First-principles data

When AgSnBi<sub>2</sub>Te<sub>4</sub> (silver tin bismuth telluride) in P2/m, monoclinic is calculated with r2SCAN-L, the average volume per atom is 31.5 Å³/atom.
We ran PET-OMAD-S (machine-learned potential) on AlAu<sub>3</sub>O<sub>6</sub> (aluminum gold oxide) in C2/m, monoclinic (+0.5% strain applied along the [010] axis) and found that its average volume per atom is 12.1 Å³/atom.